DFT results

harmonic transition-state theory on rev-vdW-DF2 run on PO* → O* + P* on Pt(111) (remark: this method missed its lab check on barriers) finished: log10(kf/s⁻¹) at 200 °C = -9.9, log10(kf/s⁻¹) at 300 °C = -6.0, log10(kf/s⁻¹) at 400 °C = -3.2, log₁₀(k_−1/s⁻¹), reverse step, per site with θ = 1 for each reacting adsorbate, T = 300 °C = 3.4